Computed values

## SrCa2F6 (I4/mmm), neutral V_Sr center, 36-atom cell, from the pure elements
GGA-PBE results
formation energy: 13.38 eV